Simulation summary

* orthorhombic silicon disulfide, tungsten on the silicon site (W_Si), sublattice concentration 1/16: PET-OMat-S (machine-learned potential) (remark: doubtful: it includes the strain energy of another functional's geometry) substitutional energy 2.53 eV
* rhombohedral CdInSbS (11-20) (space group No. 160), 8.8 Å thick film: PBEsol+D3(BJ) IP 5.06 eV